Calculations on substitutional Te on the Mo site in freestanding 2H-MoTe2 monolayer with r²SCAN+rVV10 (remark: such values missed their lab check) yield a (0/−) charge transition level above the VBM of 0.71 eV, a (0/−) charge transition level below the CBM of 0.46 eV, a CTL (0/-1) w.r.t. vacuum of -4.36 eV, a (−/2−) charge transition level above the VBM of 1.58 eV, a (−/2−) charge transition level below the CBM of -0.41 eV and a CTL (-1/-2) w.r.t. vacuum of -3.49 eV.
With DD-RSH-CAM, we obtain for La_Si in beta-Si3N4 in #176 (remark: less sure for a partly filled d or f shell; the carriers may be the host's own; this method missed its lab check) a (0/−) charge transition level above the VBM of 2.64 eV and a (0/−) charge transition level below the CBM of 4.24 eV.